DFT results

Calculations on arsenic replacing tellurium (AsTe) (site 1 of 4) in AgGa4InTe8 in C2 (As doping level: 6.25%) with HSE06 yield a theoretical gap between filled and empty levels of 0.000 eV. With rVV10, we obtain for neutral lead on the tellurium site (PbTe) in Pb3Se3SnTe in P4mm (supercell of 32 atoms) a theoretical gap between filled and empty levels of 0.000 eV. With HSE06, we obtain for an Au2InSb(110) slab in P4/mmm (8.4 Å slab) (remark: doubtful) a density of states within about 0.2 eV of the Fermi level of 0.299 states/eV per atom. Calculations on iridium replacing palladium (IrPd) (site 1 of 3) in Ge2Ni2Pd4Si in Amm2 (1/16 substitution) with GGA-PBEsol yield a density of states within about 0.4 eV of the Fermi level of 0.317 states/eV per atom. Calculations on CdGe2O7Sn in Imma with HSE06 yield a theoretical widest gap near the Fermi level of 2.548 eV and a theoretical gap between filled and empty levels of 2.548 eV. With SevenNet-l3i5 (machine-learned potential), we obtain for the neutral strontium vacancy (VSr) in O6OsSr2Ti in Fm-3m (40-atom simulation cell, with respect to the elemental phases) a formation energy of 4.59 eV. Calculations on a H2Sr2Te(100) slab in I4/mmm (8.2 Å slab) with r²SCAN yield a surface energy of 0.84 J/m2. With HISS, we obtain for Co3Si2 in P-3m1 a density of states within about 0.2 eV of the Fermi level of 0.213 states/eV per atom. Calculations on gallium replacing aluminum (GaAl) in AlCo2Fe in Fm-3m (1/8 substitution) with r²SCAN yield a lattice constant a of 5.661 Å, a mean distance from the doped site to its 8 nearest neighbours of 2.455 Å and a change in volume per atom of 0.094 %. Calculations on Au16In9Pd2 in I4mm (near configuration) with GGA-PBEsol yield a density of states within about 0.4 eV of the Fermi level of 0.326 states/eV per atom and an interaction energy of the pair (negative for attraction) of -0.004 eV. With r²SCAN, we obtain for Ir substituting for Au in Au in Fm-3m (1 in 27) (remark: doubtful) a substitution energy of 1.21 eV. With r²SCAN, we obtain for neutral copper in an interstitial position (Cu(i)) in F5MnSc in C2/c (supercell of 28 atoms) a largest shift of a host atom of 1.406 Å.